Within r²SCAN+rVV10, C26H32Cl2N4NiO2 (#2) is found to have an effective mass of electrons of 28.00 m₀.
RuSbP (#31) was studied in r²SCAN, where its effective mass of electrons equals 0.79 m₀.